* SnAl₄Au₃Y₂ (P4̄m2), neutral aluminum vacancy defect (site 1 of 3), 40-atom cell, μ_i = μ_i(pure element): MS0 (remark: doubtful: it includes the strain energy of another functional's geometry) E_form 2.60 eV
* BiAgPd₆ (P4/mmm), neutral antisite silver on the bismuth sublattice, 32-atom cell, μ_i = μ_i(pure element): DFT (PBEsol) E_form 1.29 eV
* VMo2S4 (P-1): PBEsol+DMFT largest paramagnetic-state d-shell local moment at long times 2.065 μB, largest instantaneous d-shell magnetic moment 2.527 μB
* ScYGe₂ (Pmc2₁), (110) surface plane, thickness t = 9.4 Å: PET-MAD-S 1.6 (machine-learned potential) surface energy γ 1.41 J/m^2
* AgAu₅Sb (P4/mmm), cadmium substitutional on antimony, on 1 of 4 sublattice sites: HSE12 density of states within about 0.4 eV of the Fermi energy 0.273 states/eV per atom
* Sc2RhZn (Fm-3m), (110) surface, 9.2 Å film: r²SCAN+rVV10 surface energy γ 1.61 J/m^2
* ordered KCaAs₀.₂₅P₀.₇₅ (I4mm): hybrid DFT (HSE06) calculated band gap 2.29 eV
* VWMoRu (F-43m), (110) surface, 6.5 Å film: DFT (r2SCAN) nearest-neighbor distance averaged over all atoms 2.590 Å, separation of the film's two opposite outermost atomic planes 4.245 Å, shortest nearest-neighbor distance 2.569 Å
* hexagonal LiO (P63/mmc), Zn substituting for Li (site 1 of 2), 1 in 36: vdW-DF-C09 (remark: doubtful: the moment doesn't fit the electron count, so bands are partly filled on this k-mesh) total magnetic moment per cell 0.883 μB, highest spin moment of any atom 0.062 μB
* HfZr3P4 (Pm-3m), neutral P-on-Hf antisite, 32-atom cell, from the pure elements: MACE-MPA-0 (machine-learned potential) E_form 4.06 eV
* cubic dizirconium carbide (Fd3̄m), (001) surface plane, thickness t = 4.7 Å: r²SCAN+SOC ionization potential 3.52 eV
* Cu3Au-type SnPt₃, (111) surface plane, thickness t = 9.3 Å: hybrid DFT (HSE06) (remark: doubtful: it includes the strain energy of another functional's geometry) surface energy γ 1.51 J/m^2